{"compound": "trigonal LiNbO3", "method": "DFT-HSE06", "calculated band gap [eV]": 4.93, "expt.": "band gap = 4.0 eV (approximate)"}
{"compound": "tin zinc oxide Sn2ZnO3", "space_group": "C2/m", "system": "(100)-oriented surface, film thickness 4.4 Å", "method": "DFT (LDA)", "remark": "doubtful: it includes the strain energy of another functional's geometry", "surface formation energy [J/m²]": 0.74}
{"compound": "GeSi2", "space_group": "I-4m2", "system": "(100) surface, 7.9 Å film, hydrogen-capped", "method": "DFT-HSE06", "electron affinity χ [eV]": 3.16}
{"compound": "WPBr", "space_group": "R3m", "system": "two-dimensional (2D) nanosheet, thickness 1 layer", "method": "PBE+D3(BJ)", "calculated band gap [eV]": 0.39}
{"compound": "Al2CTe", "space_group": "R3m", "system": "(11-20)-oriented surface, film thickness 3.6 Å", "method": "DFT-HSE06", "electron affinity χ [eV]": 3.25}
{"compound": "chalcopyrite ZnGeP2", "space_group": "I-42d", "system": "(110)-oriented surface, film thickness 7.8 Å", "method": "HSE03", "calculated band gap [eV]": 1.19, "expt.": "bulk ZnGeP2 (chalcopyrite, I-42d): band gap = 2.2 eV (0 K, direct)"}
{"compound": "zirconium iron telluride Zr6FeTe2", "space_group": "P31m", "method": "DFT-PBEsol", "density of states N(E) averaged over approximately EF ± 0.4 eV [states/eV per atom]": 0.851}
{"compound": "ZrSiC2", "space_group": "P6_3mc", "system": "(11-20)-oriented surface, film thickness 8.2 Å", "method": "DFT-PBE", "VBM depth below vacuum [eV]": 3.64}
{"compound": "ruthenium nickel silicide RuNiSi4", "space_group": "C2/m", "system": "(100)-oriented surface, film thickness 6.3 Å", "method": "DFT-PBE", "⟨dNN⟩ [Å]": 2.351, "slab thickness between the outermost nuclei [Å]": 4.551, "minimum distance between any two atoms [Å]": 2.325}
{"compound": "CuGaS2", "space_group": "R-3m", "system": "neutral O interstitial, 28-atom cell", "method": "DFT-r2SCAN", "density of states N(E) averaged over approximately EF ± 0.4 eV [states/eV per atom]": 0.142}
{"compound": "ordered Sn0.2Si0.8C", "space_group": "P3m1", "system": "B on the C site (site 3 of 5), site fraction 1/15", "method": "DFT-PBE", "remark": "doubtful", "substitutional energy [eV]": 1.71}
{"compound": "HfTiGeSi3", "space_group": "C2", "method": "rVV10", "density of states N(E) averaged over approximately EF ± 0.4 eV [states/eV per atom]": 0.343}
{"compound": "CsTiICl2", "space_group": "P4/mmm", "method": "RPBE", "remark": "doubtful: it includes the strain energy of another functional's geometry", "enthalpy of formation [eV per atom]": -1.26}
{"compound": "MoSeTe", "space_group": "Pm", "system": "two-dimensional (2D) nanosheet, 2-layer-thick film", "method": "rSCAN", "remark": "doubtful", "VBM depth below vacuum [eV]": 5.11}
{"compound": "ordered Hf0.8Zr0.2N", "space_group": "R-3m", "method": "DFT-PBEsol", "density of states N(E) averaged over approximately EF ± 0.4 eV [states/eV per atom]": 0.302}
{"compound": "Na3Li3CdBr8", "space_group": "C2/m", "method": "SevenNet-l3i5+D3(BJ) (machine-learned potential)", "atomic volume [A^3/atom]": 24.4}